Calculated properties

Calculations on the 197Au Mössbauer spectrum of La2Pt4AuSb3 (P-4m2) with r²SCAN yield a gold quadrupole splitting Δ of 1.36 mm/s, a zz component of the Au electric-field-gradient tensor in its principal axis system of 12.9 ×10²¹ V/m² and an asymmetry parameter of the electric field gradient at Au of 0.00.
With r2SCAN with HSE06 band edges, we obtain for V on Mg's site in MgAl2O4 spinel (Fd-3m) a (3+/2+) level relative to the valence band maximum of 1.86 eV, a (3+/2+) level's depth below the conduction band minimum of 5.32 eV, a (2+/+) level relative to the valence band maximum of 2.50 eV, a (2+/+) level's depth below the conduction band minimum of 4.67 eV, a (+/0) level relative to the valence band maximum of 5.28 eV and a (+/0) level's depth below the conduction band minimum of 1.89 eV.
With r2SCAN shifted to the HSE06 gap, we obtain for OsLi6O6 (R-3, rhombohedral) a direct-transition absorption coefficient α(589 nm) of 0.00 per μm.
With r2SCAN with HSE06 band edges, we obtain for niobium on the zirconium site in ordered Hf0.875Zr0.125O2 (P-1, triclinic) (in the growth that favours it most) a ΔHf (EF = E_VBM + Eg/2) of -0.59 eV.
With r²SCAN, we obtain for Cr 2p core electrons in CrCsCl3 (C2/c, monoclinic) (reference: chromium, in space group 229) a binding energy EB (E_VBM = 0) of 572.70 eV.
With r2SCAN+U, we obtain for Ti4Y3CaO12 (P1, triclinic) a cell volume per atom of 11.6 A^3/atom.
Calculations on holes in Zr3Al4C6 (R-3m) with r2SCAN + SOC (remark: The undoped crystal's own electrons and holes change the coefficient by 10 μV/K or more up to 10²¹ per cm³ at 300 K, up to 10²¹ at 600 K and up to 10²¹ at 900 K, and the second set's often at heavier doping and lower temperature too. Those values hang on the overlap, and on giving electrons and holes the same relaxation time. r2SCAN can close a real gap. HSE06 gives these bands no gap) yield a S at carrier concentration 1e+18 cm⁻³ and T = 600 K of 4 uV/K and a S at carrier concentration 1e+19 cm⁻³ and T = 600 K of 4 uV/K.
With HSE06 with a spin-orbit shift, we obtain for BiOI on GaGeTe a calculated band gap of GaGeTe of 1.585 eV and a calculated band gap of BiOI of 1.938 eV.
With r²SCAN, we obtain for Hf2AuAl2 (P4/mbm) a modulus of the gold nuclear quadrupole coupling e²Qq/h of 37.8 MHz and a highest-frequency Au NQR line of 18.9 MHz.
With r2SCAN + SOC, we obtain for Ni5Y (P6/mmm, hexagonal) an Y orbital moment for magnetization along the a axis of -0.004 μ_B.
With r2SCAN + SOC, we obtain for Zn4AgFe (P4/mmm, tetragonal) a MAE per unit volume of 0.062 MJ/m³, a MCA energy of 0.033 meV per magnetic atom, a μ₀H_a of 0.42 T, a magnetic hardness parameter κ of 0.75 and a theoretical (BH)_max of 27 kJ/m³.
With r²SCAN, we obtain for the 197Au Mössbauer resonance in AlAuLa (Pnma, orthorhombic) a gold quadrupole splitting Δ of 1.00 mm/s, a zz component of the Au electric-field-gradient tensor in its principal axis system of 8.72 ×10²¹ V/m² and an asymmetry parameter of the electric field gradient at Au of 0.70.
Calculations on In8Ir2Ba (C2/m, monoclinic) with r²SCAN yield a zz component of the Ir electric-field-gradient tensor in its principal axis system of -2.39 ×10²¹ V/m² and an asymmetry parameter of the electric field gradient at Ir of 0.70.
Calculations on Ca5BiP2 (I4/mcm) with r2SCAN+rVV10 shifted to the HSE06 gap yield a calculated onset energy in excess of the band gap Eg of 0.37 eV, a photon energy at which the direct absorption coefficient reaches 10 μm⁻¹ of 1.39 eV, a direct-transition absorption coefficient α(589 nm) of 16 per μm and an ideal PCE at 0.5 μm absorber thickness (direct transitions only) of 18.2 %.
With r²SCAN, we obtain for Ir2HfBa3O9 (P63/mmc, hexagonal) a zz component of the Hf electric-field-gradient tensor in its principal axis system of 4.02 ×10²¹ V/m², a modulus of the hafnium nuclear quadrupole coupling e²Qq/h of 328 MHz, a highest-frequency Hf NQR line of 70.3 MHz, a zz component of the Ir electric-field-gradient tensor in its principal axis system of 42.2 ×10²¹ V/m² and an asymmetry parameter of the electric field gradient at Ir of 0.00.
With r²SCAN, we obtain for the 193Ir Mössbauer resonance in GaIr2Sc (P4/mmm, tetragonal) an iridium quadrupole splitting Δ of -2.25 mm/s, a zz component of the Ir electric-field-gradient tensor in its principal axis system of -14.6 ×10²¹ V/m² and an asymmetry parameter of the electric field gradient at Ir of 0.00.
Calculations on the 197Au Mössbauer spectrum of Rb5PdAuO2 (P4/mmm) with r2SCAN+rVV10 yield a gold quadrupole splitting Δ of 0.02 mm/s, a zz component of the Au electric-field-gradient tensor in its principal axis system of 0.18 ×10²¹ V/m² and an asymmetry parameter of the electric field gradient at Au of 0.00.
With r²SCAN, we obtain for Ta2Rh2Pt (C2/m) an asymmetry parameter of the electric field gradient at Ta of 0.67.
Calculations on Al5PtFe4 (P4/mmm, tetragonal) with r2SCAN + SOC yield a MAE per unit volume of 0.24 MJ/m³ and a MCA energy of 0.047 meV per magnetic atom.
Calculations on Ni6FeSb (P-6m2, hexagonal) with r2SCAN + SOC yield an orbital moment μL of Fe for spins parallel to the c axis of 0.055 μ_B, an orbital moment μL of Sb for spins parallel to the c axis of -0.001 μ_B, a Fe orbital moment for magnetization along the a axis of 0.064 μ_B and a Sb orbital moment for magnetization along the a axis of -0.002 μ_B.
With r2SCAN + SOC, we obtain for SnFe5 (C2/m, monoclinic) a m_orb(Sn) for M ∥ [102] of 0.005 μ_B.
With r2SCAN + SOC, we obtain for Sr3Fe2O8 (R-3m) an orbital moment μL of Fe for spins parallel to the c axis of -0.010 μ_B and a Fe orbital moment for magnetization along the a axis of -0.010 μ_B.
With GW (G0W0 from HSE06), we obtain for Ag2CdGeTe2Se2 (Fmm2) a calculated direct gap Eg^dir of 0.80 eV.
Calculations on Ga5ZnCo4 (P4/mmm, tetragonal) with r2SCAN + SOC yield a MAE per unit volume of 0.17 MJ/m³ and a MCA energy of 0.032 meV per magnetic atom.
Calculations on AuNiY3 (C2/m, monoclinic) with r²SCAN yield a modulus of the gold nuclear quadrupole coupling e²Qq/h of 131 MHz and a highest-frequency Au NQR line of 68.4 MHz.
Calculations on AlOs2V2 (I4/mmm, tetragonal) with r²SCAN yield a modulus of the osmium nuclear quadrupole coupling e²Qq/h of 81.0 MHz and a highest-frequency Os NQR line of 40.5 MHz.
Calculations on Ru2Ca2O7 (Ima2, orthorhombic) with r²SCAN yield a Néel temperature TN of 209 K, a highest magnon speed of 20 km s⁻¹ and a min. magnon speed of 8.6 km s⁻¹.
Calculations on a vacant platinum site in Pt3Ta2Se8 (Pbam, orthorhombic) (site 2a at 0 0 0) with HSE yield a (0/-) level relative to the valence band maximum of 0.68 eV, a (0/-) level's depth below the conduction band minimum of 0.48 eV, a (-/2-) level relative to the valence band maximum of 0.91 eV and a (-/2-) level's depth below the conduction band minimum of 0.26 eV.
With r2SCAN + SOC, we obtain for Ir4CoLa2P3 (P-4m2, tetragonal) a MAE per unit volume of 0.31 MJ/m³ and a MCA energy of 0.33 meV per magnetic atom.
With r2SCAN + SOC, we obtain for electrons in C3H3KO3 (P21/c) a S at carrier concentration 1e+18 cm⁻³ and T = 300 K of -651 uV/K, a S at carrier concentration 1e+19 cm⁻³ and T = 300 K of -452 uV/K, a S at carrier concentration 1e+20 cm⁻³ and T = 300 K of -254 uV/K and a S at carrier concentration 1e+21 cm⁻³ and T = 300 K of -73 uV/K.
With r2SCAN+rVV10, we obtain for NbHg3F6 (P-31m, trigonal) a daylight transmission at 10 nm thickness of 72 %.
Calculations on SnCdGeAsP (P1, triclinic) with r²SCAN yield a Cd RMS displacement per axis at 0 K of 0.050 Å, a Sn RMS displacement per axis at 0 K of 0.040 Å, a Ge RMS displacement per axis at 0 K of 0.044 Å, an As RMS displacement per axis at 0 K of 0.043 Å and a P RMS displacement per axis at 0 K of 0.051 Å.